Calculated properties

Compound & Case & Method & Remark & Result \\
\hline
hydroxylated monoclinic ZrO2 (-111) with a bridging OH density of 4.5 nm⁻² & reaction O-H* + (O)2Zr(NEtMe)2* → (O)3Zr(NEtMe)* + HNEtMe (later ligand exchange; following O-H* + Zr(NEtMe)4 → O-Zr(NEtMe)3* + HNEtMe and then O-H* + O-Zr(NEtMe)3* → (O)2Zr(NEtMe)2* + HNEtMe; the grafted Zr is bonded to four O of the surface), 1.33 nm² cell & r2SCAN+rVV10 & this method missed its lab check on barriers; may be largely strain & ΔE‡ from an intermediate 0.69 eV; transition-state energy relative to the adsorbed products 0.48 eV \\
Ti GB diffusion, Σ5 (001) twist boundary in fcc Rh & - & PBEsol & the same calculation in r2SCAN missed its lab check; may depend on the cell's width & activation energy difference relative to bulk diffusion, along the easiest direction -2.03 eV; difference between grain-boundary and bulk activation energies plus segregation energy (lowest-barrier direction) -2.18 eV \\